1. PbAs2O6 (P63/mcm): r2SCAN r²SCAN bandgap excluding SOC 3.12 eV
2. Rb2Sn2BiAs (P3m1): r2SCAN r²SCAN bandgap excluding SOC 0.23 eV
3. KAgTeF6 (P3): r2SCAN r²SCAN bandgap excluding SOC 3.96 eV
4. AgBiGe2S6 (C2/c): r2SCAN r²SCAN bandgap excluding SOC 1.38 eV